DFT results

- Zr2Cu7 (C2/m): r²SCAN average Zr Bader charge 1.56 e, average Cu Bader charge -0.45 e
- hexagonal Dy2O3: r²SCAN bulk modulus K 158 GPa; vs expt.: Dy2O3 (Mn2O3 type, Ia-3): bulk modulus 149.51 GPa (polycrystal, 298 K, isothermal, resonance)